Calculated properties

Ag$_{2}$GeS$_{3}$ in Cmc2$_{1}$, (0 1 0) slab, d$_{slab}$ = 10.4 Å by DFT-PBE (remark: doubtful: it includes the strain energy of another functional's geometry) => E$_{surf}$ 0.22 J/m^2
SnWMoTiS$_{8}$ in P$\bar{1}$ by GFN1-xTB (tight binding) => mean atomic volume 18.9 Å³/atom